Simulation summary

1. 3C-SiC (F-43m), Co on Si's site, in its lowest form at each charge: DFT-HSE06 (remark: not checked against measurements) transition level above valence band (+1/0) 0.98 eV, pressure coefficient of the transition level's height above the valence band (+1/0) 12 meV/GPa, pressure coefficient of the transition level's depth below the conduction band (+1/0) -14 meV/GPa
2. amorphous 1:1:2 indium-gallium-zinc oxide, Ga atom (bonded to 4 O; 2.60 Å from the defect) at interstitial H (charge -1; as a hydroxyl; nearest metals Zn at 2.6 Å, Zn at 2.6 Å, Ga at 2.6 Å, Ga at 2.6 Å and In at 2.9 Å): DFT-r2SCAN (remark: such values missed their lab check; a learned potential made the glass; metals trap two of the electrons, and in HSE06 such forms are almost never as stable as charge +1; includes a lasting rearrangement of the glass) quadrupole coupling C_Q of ⁷¹Ga 19.8 MHz, field-gradient asymmetry η 0.52
3. amorphous 1:3:6 indium-gallium-zinc oxide, In atom (bonded to 6 O; 3.49 Å from the defect) at interstitial H (charge +1; as a hydroxyl; nearest metals Ga at 2.4 Å, Zn at 2.4 Å, Ga at 2.6 Å, In at 2.9 Å and Ga at 3.1 Å): HSE06 on r2SCAN geometries (remark: such values missed their lab check, which had only other elements; a learned potential made the glass) quadrupole coupling C_Q of ¹¹⁵In 257 MHz
4. Si2N2O (disilicon dinitride oxide) (Cmc2_1), F atom occupying an O lattice site adjacent to antisite O on the N sublattice, charge -2, atom: Si with 1 O at 1.76 Å, 1 F at 1.81 Å, 2 N at 1.94 to 1.97 Å and 2 Si at 2.38 to 2.40 Å, 1.2 Å from the defect: PBEsol ΔSCF on r2SCAN geometries (remark: such values missed their lab check; the frozen core may make Si's shifts 10 to 20% too large) core-level Si 2p binding-energy shift (relative to the perfect crystal) -2.29 eV
5. homogeneous gas reaction WBr5 + SiH3 → WBr4 + SiH3Br (abstraction route): ωB97X-D3(BJ) reaction entropy at 298 K and 1 bar -3.4 J/(mol K), zero-point contribution to the reaction enthalpy 8.9 kJ/mol
6. SiH3(NiPr2) over Ru(0001) partly covered by a (2×2) O adlayer of one-quarter monolayer in hcp threefold hollows, coverage 0.99 per nm², intact: r2SCAN+rVV10 (remark: at best metastable, as a reacted form is lower in r2SCAN+rVV10) shortest bond from adsorbate Si to surface Ru 2.95 Å, shortest bond from adsorbate H to surface Ru 1.73 Å, largest change in Si-H bond length on adsorption 0.118 Å, largest change in Si-N bond length on adsorption -0.012 Å
7. AlN (wurtzite), Sc content 16.7% of cation sites, (0001) film at 0% biaxial strain, one quasi-random Al40Sc8N48 cell, single domain: DFT-PBEsol (remark: not checked against measurements) piezoelectric constant d33,f of a clamped film (along its normal) 8.00 pm/V
8. abstraction MoBr4(g) + H(g) → MoBr3(g) + HBr(g): transition-state theory with Eckart tunneling on ωB97M-V//ωB97X-D3(BJ) (remark: not checked against measurements) log10 of the reaction probability per collision (100 °C, high-pressure limit) -3.8, log10 of the reaction probability per collision (200 °C, high-pressure limit) -3.3, log10 of the reaction probability per collision (300 °C, high-pressure limit) -3.0, log10 of the reaction probability per collision (400 °C, high-pressure limit) -2.7
9. H-transfer step from adsorbed CH3C to the Mo(110) surface, CH3C* → CH2C* + H*: harmonic transition-state theory on RPBE//rev-vdW-DF2 log10 of the forward rate constant in s⁻¹ (200 °C) 6.5, log10 of the forward rate constant in s⁻¹ (300 °C) 7.6, log10 of the forward rate constant in s⁻¹ (400 °C) 8.3, log10 of the backward rate constant in s⁻¹ (300 °C, per site at unit coverages) 7.9
10. gas-phase dissociative electron attachment e⁻ + AlEt2Cl → AlEt2 + Cl⁻: PBE0-D3(BJ)//ωB97X-D3(BJ) (remark: not checked against measurements) thermochemical threshold energy at 0 K 1.62 eV
11. clean TiN(100) surface, reaction MeSH → CH3S* + H* (by C-H scission, with the H going to the surface's N; MeSH = methanethiol), 1.16 nm² cell, gas at 10 Pa: transition-state theory on optB88-vdW//r2SCAN+rVV10 (remark: r2SCAN+rVV10 missed its lab check on sticking probabilities; the product can fall back, so it assumes a further step that takes 1 s; with estimated vibrations) log10 of the net rate per site in s⁻¹, ignoring competing reactions (150 °C) -16.6, log10 of the net rate per site in s⁻¹, ignoring competing reactions (250 °C) -15.8, log10 of the net rate per site in s⁻¹, ignoring competing reactions (350 °C) -15.3, log10 of the net rate per site in s⁻¹, ignoring competing reactions (450 °C) -14.8
12. polar orthorhombic HfO2 with Si substituting for 6.25% of the cations, (001) film at 0% biaxial strain, one quasi-random Hf30Si2O64 cell, lowest unconstrained path found for polarization reversal in 32 formula units: r2SCAN+rVV10 (remark: not checked against measurements; the path passes a structure below both polar states) switching barrier 16.6 meV per formula unit
13. 2H-molybdenum disulphide, N atom occupying a S lattice site adjacent to a Nb atom occupying a Mo lattice site, 2H polytype, at the measured lattice, charge 0, Cs symmetry, local vibrational mode: the highest of 4: DFT-HSE06 harmonic wavenumber 625 cm-1
14. polar orthorhombic (Pca2_1) ZrO2, Al on 6.25% of cation sites, compensating O vacancies on 1.56% of O sites, uncompensated O vacancies on 3.12% of O sites, stress-free, one quasi-random Zr30Al2O61 cell, single domain, axis 1 the long one and 3 along the polarization as counted from fluorite: r2SCAN+rVV10 (remark: not checked against measurements) piezoelectric constant d33 -2.3 pm/V, piezoelectric constant d31 0.2 pm/V, piezoelectric constant d32 -2.6 pm/V, piezoelectric constant d15 -1.0 pm/V, piezoelectric constant d24 14.8 pm/V, piezoelectric constant d33,f of a clamped film (along c) -3.17 pm/V
15. transition state for gas-phase addition of BCl3 to MoO2Br2 to form MoO(BCl2O)Br2Cl, singlet path: ωB97X-D3(BJ) magnitude of the imaginary frequency 36 cm-1, total Hirshfeld charge on the first reactant's atoms 0.31 e
16. amorphous gallium-zinc oxide (1:2 Ga:Zn), O vacancy (charge +1; the missing O was bonded to 2 Ga and 1 Zn; nearest metals Zn at 1.8 Å, Ga at 1.9 Å, Ga at 2.3 Å, Zn at 2.8 Å and Ga at 3.4 Å): DFT-HSE06 (remark: not checked against measurements; a learned potential made the glass; it may ionize in a larger cell) energy relative to the mean of the two neighbouring charge states (positive if this form is never stable) 1.06 eV